r²SCAN+D3(BJ) gives CsK2Na2H5 [C2/m] (remark: doubtful: it includes the strain energy of another functional's geometry) a mixing enthalpy with respect to C2/m CsK4H5 and C2/m CsNa4H5 of 26.79 meV/atom.